At the r2SCAN ΔSCF level, the titanium-fluorine pair (Ti_Si–F_C) in 4H-CSi (4H polytype, charge -1, on the C site with 4 Si at 1.89 Å and the Si site with 4 C at 1.89 to 1.90 Å, atom: Ti with 3 C at 2.00 to 2.13 Å and 1 F at 2.04 Å, part of the defect) (remark: such values missed their lab check, which had only other elements; less sure, as charge may have moved towards the hole) shows a ΔE_B(Ti 2p) relative to Ti_Si (q = 0) of -1.10 eV and a final-state screening term in ΔE_B(Ti 2p) relative to Ti_Si(q = 0) of -0.49 eV.